crystal; space group; case; functional; remark; result
ordered NbAs0.25P0.75; C2; +1.5% (001) biaxial strain, out-of-plane dimension fixed; mBEEF; -; DOS within ~0.2 eV of EF 0.123 states/eV per atom
CaAuZn2; R3m; -; PBEsol; -; "DOS within ~0.2 eV of EF 0.461 states/eV per atom; Fermi velocity averaged over the Fermi surface 7.244 10⁵ m/s; modulus of rigidity (Hill average) 23.81 GPa; Hill-averaged Young's modulus 61.93 GPa; second-order elastic constant C11 127.7 GPa; second-order elastic constant C12 59.37 GPa"
Cu7Ge; Fm-3m; +1.5% shear, axes [110] and [001]; HSE06; -; "DOS within ~0.2 eV of EF 0.235 states/eV per atom; strain energy per atom 0.694 meV per atom; shear stress 1.171 GPa"
ordered MnS0.25Te0.75; R3m; -; AM05; not the ground state; "DOS within ~0.2 eV of EF 0.525 states/eV per atom; degree of spin polarisation around EF -71.23 %; maximum local spin moment 4.404 Bohr magnetons"
CaLaZn; I4mm; -; WC; -; "DOS within ~0.2 eV of EF 0.889 states/eV per atom; Fermi velocity averaged over the Fermi surface 2.704 10⁵ m/s; isotropically averaged Drude plasma energy 2.948 eV; unscreened plasma energy in the basal plane 3.553 eV; unscreened plasma frequency along c 0.912 eV; bulk resistivity × MFP, directional mean 22.25 10⁻¹⁶ Ω m²"
Pb3Ge5; Amm2; +1.5% (010) biaxial strain; PBEsol; -; "DOS within ~0.2 eV of EF 0.246 states/eV per atom; strain energy per atom 2.229 meV per atom; avg. in-plane stress (+ = tension) 0.630 GPa"
CsKIn2Pb2; P4mm; +1.12% shear, axes [100] and [001]; PBEsol; doubtful; DOS within ~0.2 eV of EF 0.167 states/eV per atom
SrLaCdIn; F-43m; -; HSE12s; -; "DOS within ~0.2 eV of EF 0.488 states/eV per atom; Fermi velocity averaged over the Fermi surface 4.602 10⁵ m/s"
Sr4As2N; I4/mmm; in the Sr4Au2N lattice; r2SCAN; -; DOS within ~0.2 eV of EF 0.734 states/eV per atom
A15 Ta3Sn; -; ε_[111] = -1%, uniaxial; LDA; -; DOS within ~0.2 eV of EF 1.094 states/eV per atom
Sc2FeCuCo4C2; I4/mmm; -; LDA; -; DOS within ~0.2 eV of EF 0.598 states/eV per atom
Nb3Rh; Fm-3m; -; PBEsol+SOC; -; DOS within ~0.2 eV of EF 0.674 states/eV per atom
Au2HgSnTeSe3; Cm; -; PBEsol; -; DOS within ~0.2 eV of EF 0.119 states/eV per atom
WTiSi3C5; P3m1; ε_[11-20] = -2.4%, uniaxial; r²SCAN+D3(BJ)-ATM+SOC; doubtful: the cells may differ in a second way, such as a distortion that only some of them made, so their differences needn't come from the stated change; "DOS within ~0.2 eV of EF 0.225 states/eV per atom; strain energy per atom 4.913 meV per atom; tension-positive uniaxial stress -7.771 GPa"
Hf4InC2As; P-6m2; -; LDA; -; DOS within ~0.2 eV of EF 0.405 states/eV per atom
ordered Si0.5Ge0.125Sn0.375; R3m; -; r²SCAN+SOC; -; DOS within ~0.2 eV of EF 0.166 states/eV per atom
ordered Sn0.2Ge0.2Si0.6; R3m; -; AM05; -; DOS within ~0.2 eV of EF 0.070 states/eV per atom
LaRuIrGa2; I-4m2; -; r²SCAN+SOC; -; DOS within ~0.2 eV of EF 0.372 states/eV per atom
SrNi2Si2; I4/mmm; -; LDA (VWN); -; DOS within ~0.2 eV of EF 0.594 states/eV per atom
BaLaPt2Bi2; P-3m1; -; r2SCAN; -; DOS within ~0.2 eV of EF 0.380 states/eV per atom
LaCuP2; I-4m2; in the YCuP2 lattice; r2SCAN; -; "DOS within ~0.2 eV of EF 0.204 states/eV per atom; Fermi velocity averaged over the Fermi surface 4.560 10⁵ m/s"
HfTiW; Imma; -; r2SCAN; -; "DOS within ~0.2 eV of EF 1.606 states/eV per atom; isotropically averaged Drude plasma energy 3.403 eV; bulk resistivity × MFP, directional mean 10.51 10⁻¹⁶ Ω m²"
Ta3Mo; Immm; -; r2SCAN; -; "DOS within ~0.2 eV of EF 0.878 states/eV per atom; Fermi velocity averaged over the Fermi surface 4.965 10⁵ m/s; isotropically averaged Drude plasma energy 6.601 eV; bulk resistivity × MFP, directional mean 6.895 10⁻¹⁶ Ω m²"
NbPd2; Cmcm; on the lattice of NbNi2; PBEsol; -; "DOS within ~0.2 eV of EF 0.683 states/eV per atom; isotropically averaged Drude plasma energy 5.030 eV; bulk resistivity × MFP, directional mean 9.148 10⁻¹⁶ Ω m²"
Ta2CrTiMn2; C2/m; -; r²SCAN+rVV10; doubtful; "DOS within ~0.2 eV of EF 0.632 states/eV per atom; degree of spin polarisation around EF 36.63 %; maximum local spin moment 2.325 Bohr magnetons"
Zr3S4Te2; P-3m1; P = 3 GPa; HSE06; -; DOS within ~0.2 eV of EF 0.159 states/eV per atom
Sr2PdAgN; P4/mmm; -; mBEEF; -; DOS within ~0.2 eV of EF 0.490 states/eV per atom
Ga3AlN3Sb; Cm; -1.2% biaxial strain in the (001) plane; PBEsol; -; "DOS within ~0.2 eV of EF 0.061 states/eV per atom; strain energy per atom 2.088 meV per atom; avg. in-plane stress (+ = tension) -1.928 GPa"
CaYCuAg; F-43m; -; r2SCAN; -; "DOS within ~0.2 eV of EF 0.692 states/eV per atom; Fermi velocity averaged over the Fermi surface 5.659 10⁵ m/s; isotropically averaged Drude plasma energy 5.607 eV; bulk resistivity × MFP, directional mean 9.653 10⁻¹⁶ Ω m²"
MgCu; Cmcm; on the lattice of MgZn; r2SCAN; -; "DOS within ~0.2 eV of EF 0.344 states/eV per atom; Fermi velocity averaged over the Fermi surface 9.566 10⁵ m/s; isotropically averaged Drude plasma energy 7.565 eV; bulk resistivity × MFP, directional mean 9.371 10⁻¹⁶ Ω m²"
Nb4W3Mo2; P-3m1; -; PBEsol; -; "DOS within ~0.2 eV of EF 0.504 states/eV per atom; modulus of rigidity (Hill average) 99.45 GPa; Hill-averaged Young's modulus 263.2 GPa; second-order elastic constant C11 376.1 GPa; second-order elastic constant C12 182.4 GPa; second-order elastic constant C13 190.8 GPa"
Hf4AlC2Te; P-6m2; -; LAK; -; DOS within ~0.2 eV of EF 0.193 states/eV per atom